First-principles data

DFT-r2SCAN predicts that ScMo6S8 in R-3 has an interband ε2 (0.5 eV) of 9.5, an interband ε2 (0.75 eV) of 3.0, an interband ε2 (1 eV) of 2.7, an interband ε2 (1.25 eV) of 8.9, an interband ε2 (1.5 eV) of 11 and an interband ε2 (2 eV) of 16.
DFT-r2SCAN gives VCrCo6 in P-6m2 a shear modulus of 119 GPa, a Young's modulus of 292 GPa, a Poisson ratio of 0.23, a density of 8.65 g/cm³, a hydrostatic bulk modulus of 180 GPa and a universal anisotropy index of 0.11.
r2SCAN+U gives Ca2AgCoF8 in Cmmm a magnetisation of 0.27 T and a spin polarisation at Fermi level of -100 %.
r2SCAN+rVV10 shifted to the HSE06 gap predicts that Zn3Al2Te6 in R3 has a theoretical onset above band gap of 0.07 eV, an onset of direct absorption at 10 per μm of 3.22 eV, a direct absorption at 589 nm of 0.00 per μm and an efficiency of an ideal solar cell 0.5 μm thick by direct absorption of 10.4 %.